Computed values

| crystal | system | functional | largest persistent d-electron local moment in the paramagnet [μ_B] | instantaneous d-shell moment (maximum over sites) [μ_B] | quasiparticle mass renormalisation |
|---|---|---|---|---|---|
| orthorhombic strontium molybdate(IV) | (001) biaxial strain, ε = +1.6% | PBEsol+DMFT | 0.539 | 1.780 | 1.558 |